| Crystal | Space group | Case | Method | Remark | Density of states within about 0.2 eV of the Fermi level [states/eV per atom] |
|---|---|---|---|---|---|
| Au6 Mg1 Pd1 | No. 69 | (110) surface, 11.7 Å thick film | DFT-PBEsol | - | 0.347 |
| Nb1 Ru5 | No. 65 | (100) surface, 7.6 Å thick film | DFT-r2SCAN | doubtful: the average over energy may be far from the value at the Fermi level itself, and can even change the other way | 1.338 |
| La3As2S | P-3m1 | (10-10) surface, 11.1 Å film | r2SCAN+SOC | - | 0.612 |
| C5 Hf4 Nb1 | No. 87 | - | r2SCAN+SOC | - | 0.184 |